{"compound": "Ni3MgP2", "space_group": "C2/m, no. 12", "method": "DFT-PBEsol", "crystal density [g/cm³]": 5.88, "formation energy with respect to competing phases [meV/atom]": -3, "Fermi-level density of states [per eV per atom]": 0.46}
{"compound": "(100)-oriented MgAgLiI4 surface", "space_group": "I-4, no. 82", "method": "DFT (r2SCAN)", "specific surface energy [J m-2]": 0.18}